Task: estimate the SCAN+rVV10 result for Na2SnGeBr6 in R3 (remark: doubtful: it includes the strain energy of another functional's geometry).
Answer: heat of formation -1.3 eV/atom

Task: estimate the DFT-HSE06 result for LaLiZn2Al in Imm2 (remark: doubtful: it includes the strain energy of another functional's geometry).
Answer: heat of formation -0.3 eV/atom

Task: estimate the r2SCAN+SOC result for tetragonal MoCu$_{2}$ in P4/mmm, No. 123.
Answer: heat of formation 0.8 eV/atom

Q: What does DFT-PBEsol give for rhombohedral ordered In$_{0.5}$Al$_{0.5}$As$_{0.75}$Sb$_{0.25}$ in R3m, No. 160?
A: The heat of formation is -0.2 eV/atom.

Task: estimate the DFT-PBEsol result for monoclinic In$_{4}$PN$_{3}$ in Cm, No. 8.
Answer: heat of formation 0.1 eV/atom

Q: What does BEEF-vdW give for orthorhombic ordered ZnSe$_{0.75}$Te$_{0.25}$ in Pmm2, No. 25 (remark: doubtful: it relaxed to a cell whose proportions differ from the given one's by over 8%)?
A: The heat of formation is -0.5 eV/atom.

Task: estimate the r2SCAN+SOC result for MgCdZr2Zn2 in Imma.
Answer: heat of formation -0.1 eV/atom

Q: What does DFT (LDA) give for cubic MgCuNiAl in F$\bar{4}$3m, No. 216?
A: The heat of formation is -0.3 eV/atom.

Task: estimate the PET-MAD-S 1.6+D3(BJ) (machine-learned potential) result for trigonal ordered GaP$_{0.5}$As$_{0.375}$Sb$_{0.125}$ in P3m1, No. 156.
Answer: heat of formation -0.4 eV/atom

Task: estimate the OFR2 result for rhombohedral AlBAsSb in R3m, No. 160.
Answer: heat of formation 0.3 eV/atom

Task: estimate the DFT-r2SCAN result for rhombohedral NaRhSSe in R3m, No. 160.
Answer: heat of formation -0.9 eV/atom

Task: estimate the DFT (LDA) result for tetragonal ordered CdS$_{0.4}$Se$_{0.4}$Te$_{0.2}$ in I$\bar{4}$m2, No. 119 (remark: doubtful: it includes the strain energy of another functional's geometry).
Answer: heat of formation -0.5 eV/atom

Task: estimate the DFT-r2SCAN result for tetragonal Ti$_{2}$WAl in P4/mmm, No. 123.
Answer: heat of formation -0.3 eV/atom

Q: What does r2SCAN+rVV10 give for trigonal SrLaPd$_{2}$Sb$_{2}$ in P$\bar{3}$m1, No. 164?
A: The heat of formation is -1.2 eV/atom.

Q: What does r2SCAN+D3(BJ) give for monoclinic SnPt$_{2}$S$_{2}$TeSe$_{3}$ in Cm, No. 8?
A: The heat of formation is -0.5 eV/atom.

Q: What does DFT-HSE06 give for monoclinic Al$_{3}$GaTiO$_{8}$ in Cm, No. 8?
A: The heat of formation is -2.9 eV/atom.

Task: estimate the r2SCAN+SOC result for tetragonal LaZn$_{4}$Si$_{3}$ in P4/mmm, No. 123.
Answer: heat of formation -0.3 eV/atom

Task: estimate the DFT-PBEsol result for CsClF2 in R-3m.
Answer: heat of formation -1.8 eV/atom

Task: estimate the r2SCAN-L result for tetragonal ZrTa$_{3}$Cr$_{8}$ in P$\bar{4}$m2, No. 115.
Answer: heat of formation 0.0 eV/atom

Task: estimate the RPA@r2SCAN result for rhombohedral BaInPdCd in R3m, No. 160.
Answer: heat of formation -0.5 eV/atom

Q: What does DFT-HSE06 give for monoclinic W$_{3}$SiGe$_{5}$ in C2, No. 5?
A: The heat of formation is 0.1 eV/atom.

Task: estimate the DFT-PBEsol result for cubic Pt$_{6}$Al$_{2}$B in Fm$\bar{3}$m, No. 225.
Answer: heat of formation -0.6 eV/atom

Task: estimate the DFT-PBEsol result for GeSi5C5Sn in P3m1.
Answer: heat of formation 0.2 eV/atom

Q: What does DFT-PBEsol give for tetragonal LaSb$_{2}$B$_{2}$N in I4/mmm, No. 139?
A: The heat of formation is -0.1 eV/atom.